Calculated properties

* Pd2Co8Ni (space group C2/m): PET-OMat-S (machine-learned potential) (remark: without LO-TO splitting) highest Γ-point phonon frequency 249 1/cm
* CaRuN3 (space group Cmcm): PET-OMat-S (machine-learned potential) (remark: without LO-TO splitting) highest Γ-point phonon frequency 1483 1/cm